First-principles data

the tetragonal (P42/nmc) phase of Hf0.25Zr0.75O2 doped with Gd on 6.25% of cation sites, with 1.56% of the O sites vacant for charge compensation (fully relaxed, single Zr23Hf7Gd2O63 SQS) was studied in r2SCAN+rVV10, where its CN_eff(Gd) equals 7.8, its d_mean(Gd), bond length equals 2.351 Å, its CN_eff(Zr) equals 6.7, its d_mean(Zr), bond length equals 2.155 Å, its CN_eff(Hf) equals 6.5 and its d_mean(Hf), bond length equals 2.131 Å.
Within r2SCAN+rVV10, antipolar orthorhombic (Pbca) HfO2 with Gd on 6.25% of the cation sites and compensating vacancies on 1.56% of the O sites (clamped to the polar phase's (111) plane at +1% biaxial strain, in its own lowest orientation, one quasi-random Hf30Gd2O63 cell) is found to have a CN_eff(Gd) of 6.9, a d_mean(Gd), bond length of 2.325 Å, a CN_eff(Hf) of 6.6, a d_mean(Hf), bond length of 2.135 Å, a CN_eff(O) of 3.4 and a d_mean(O), bond length of 2.140 Å.